CoTi, (110) film, about 8 Å thick | r²SCAN | vacuum work function: 4.20 eV